First-principles data

Pt [Fm-3m], suspended (111)-oriented film, 0.68 nm in thickness,, slab of 3 atomic layers, ordered H adlayer (7.5 atoms/nm²) on the top surface
functional: RPBE on rescaled PBEsol geometries
density of states at the Fermi level (per atom of the conductor): 1.87 states/(eV atom)

Q³ α-cristobalite SiO2(101) surface (4.9 SiOH nm⁻²), band of the symmetric C-H stretch of CH3 bonded to Si (2 modes per cell) at the reacting site after the step O-H* + SiMe3(OMe) → O-SiMe2(OMe)* + CH4, 1.6 nm² surface cell
functional: GGA-PBEsol
remark: not checked against measurements; the product may have lower forms; rough, from few k-points
infrared intensity (per cell, summed over both in-plane directions): 5.6 km/mol

amorphous InGaZnO4 with 6.9 OH per nm², N atom (in C12H29N3Ta; bonded to C and Ta) of the adsorbed product of the step O-H* + Ta(NtBu)(NEt2)3 → O-Ta(NtBu)(NEt2)2* + HNEt2, coverage 0.86 per nm²
functional: HSE06 ΔSCF on r2SCAN+rVV10 geometries
remark: not checked against measurements; one small patch, and a learned potential made the glass; the surface is metastable, as it has a lower form; the product may have lower forms
core-level N 1s binding-energy shift (relative to N bonded to C and Ta in gaseous Ta(NtBu)(NEt2)3): -0.47 eV

otherwise bare GaN(10-10), reaction NH3(g) + CH3* → NH2* + CH4(g) (exchange with a surface group; the molecule's H atom bonds to the surface group's C atom, and the rest of the molecule stays on the surface) at a surface B atom next to N, next to an H-covered N atom, in-plane cell area 1.32 nm²
functional: transition-state theory on RPBE//r2SCAN+rVV10
remark: not checked against measurements
log10 of the rate of crossing the barrier in s⁻¹ (from the gas at 1 Torr, per free site, 700 °C): -1.6
log10 of the rate of crossing the barrier in s⁻¹ (from the gas at 1 Torr, per free site, 900 °C): -0.8
log10 of the rate of crossing the barrier in s⁻¹ (from the gas at 1 Torr, per free site, 1100 °C): -0.2
log10 of the rate constant of crossing the barrier in s⁻¹ (from the adsorbed state, 700 °C): 4.8
log10 of the rate constant of crossing the barrier in s⁻¹ (from the adsorbed state, 900 °C): 6.3
log10 of the rate constant of crossing the barrier in s⁻¹ (from the adsorbed state, 1100 °C): 7.4

BaTiO3 perovskite (1 In replacing Ti, 1 H interstitial, 8-f.u. cell), energetically preferred among sampled configurations, mechanically free, P1 structure
functional: r2SCAN+rVV10
remark: not checked against measurements
share of O in the valence band edge: 0.99
share of Ti in the conduction band edge: 0.90
share of O in the conduction band edge: 0.09

Si-doped wurtzite AlN with Si on 6.25% of cation sites and charge-compensating vacancies on 2.08% of cation sites, (0001) film under -1% biaxial strain, one quasirandom Al44Si3N48 supercell, lowest of the unconstrained polarization-reversal paths found, 48 f.u. reversed
functional: HSE06 on r2SCAN+rVV10 geometries
calculated band gap (at the transition state): 4.17 eV

amorphous multicomponent oxide with In, Ga and Zn cations in a mole ratio of 1:3:2, O atom (neighbours Ga at 1.82 Å (which has 4 O), Zn at 1.94 Å (4 O), In at 2.08 Å (5 O)), quenched, defect-free, sample ID 5, 1 eV broadening applied, energy calibrant: measured ZnO peak
functional: r2SCAN with half a core hole
remark: such values missed their lab check; a learned potential made the glass
onset of the O K-edge absorption (where the cross-section reaches 0.25 Mb): 532.01 eV
centroid of the O K-edge absorption (over 528 to 548 eV): 538.83 eV
peak energy of the O K-edge absorption (1st of 3 peaks): 535.4 eV
peak energy of the O K-edge absorption (2nd of 3 peaks): 537.5 eV
peak energy of the O K-edge absorption (3rd of 3 peaks): 539.6 eV

reaction of Pt(NH2)2F4 with NH3 to form Pt(NH2)3F3 and HF in the gas phase
functional: ωB97M-V//ωB97X-D3(BJ)
remark: this method missed its lab check on transition metals' reaction enthalpies; spin-contaminated; a species has a lower, rearranged form
reaction enthalpy at 298 K: -33.1 kJ/mol
Gibbs energy of reaction at 100 °C and 1 bar: -28.7 kJ/mol
Gibbs energy of reaction at 200 °C and 1 bar: -27.4 kJ/mol
Gibbs energy of reaction at 300 °C and 1 bar: -26.2 kJ/mol
Gibbs energy of reaction at 400 °C and 1 bar: -25.1 kJ/mol

Si-rich a-SiN:H with 13 at.% H (Si52N56H16 model), reaction Si-H + H2 → Si-H + H2 of one molecule with one Si-H bond, at one 1.48 Å Si–H bond selected for a low product energy, attacked Si coordinated by 2 H and 2 N, leaving H by 1 Si
functional: transition-state theory on r2SCAN+rVV10
remark: not checked against measurements; the glass is a bond-switching model; other bonds change too; no tunnelling or back reaction
log10 of the prefactor in s⁻¹ (including the zero-point term, 25 °C): 12.2
log10 of the rate constant in s⁻¹ (once the molecule is beside the bond, 400 °C): -7.1
log10 of the rate per bond in s⁻¹ (in equilibrium with the gas at 1 bar, 400 °C): -12.3
log10 of the prefactor in s⁻¹ (including the zero-point term, 400 °C): 11.7
log10 of the rate constant in s⁻¹ (once the molecule is beside the bond, 900 °C): 0.7
log10 of the rate per bond in s⁻¹ (in equilibrium with the gas at 1 bar, 900 °C): -4.3

Al3Sc [Pm-3m], K on Al's site, rich limits set by the pure elements or spontaneous vacancies, ignoring other compounds
functional: r²SCAN
remark: not checked against measurements
solution energy (Al-rich, K from bulk K): 4.33 eV
solution energy (Sc-rich, K from bulk K): 3.67 eV

amorphous multicomponent oxide with In, Ga and Zn cations in a mole ratio of 2:1:1, Zn atom (bonded to 3 O and 1 H; to 4 O without the defect; 1.99 Å from the defect) at an O vacancy holding two H (charge +2; as one H on metal and a hydroxyl; the missing O was bonded to 1 In, 2 Ga and 1 Zn; nearest metals Ga at 1.7 Å, Zn at 2.0 Å, In at 2.2 Å, Ga at 2.9 Å and In at 3.8 Å)
functional: r²SCAN
remark: such values missed their lab check; a learned potential made the glass
quadrupole coupling C_Q of ⁶⁷Zn: 37.7 MHz
field-gradient asymmetry η: 0.36

diamond cubic Si [Fd-3m], Al on Si's site next to interstitial Si, net spin 1 μB at charge +2 and 0 μB at charge +1
functional: HISS
remark: it has rearranged away from the named sites; this method missed its lab check
transition level above valence band (+2/+1): 0.41 eV
transition level below conduction band (+2/+1): 1.01 eV